r2SCAN meta-GGA run on Li₃Sb (P4/mmm) finished: DOS within ~0.2 eV of EF = 0.456 states/eV per atom, ⟨vF⟩ = 5.357 10⁵ m/s
r2SCAN meta-GGA run on PtPdGeSi (P2₁/m), -1% biaxial strain in the (100) plane finished: DOS within ~0.2 eV of EF = 0.245 states/eV per atom, total energy per atom referenced to zero strain = 2.352 meV/atom, average in-plane stress (σxx + σyy)/2 (tensile > 0) = -2.368 GPa